Within PBEsol, rhombohedral ordered Ga0.8Al0.2P (R3m) is found to have a hole effective mass mh* harmonically averaged over directions of 0.230 mₑ, a G_VRH of 51.42 GPa, a Hill-averaged Young's modulus of 128.5 GPa, an elastic stiffness constant C11 of 163.1 GPa and an elastic stiffness constant C12 of 51.53 GPa.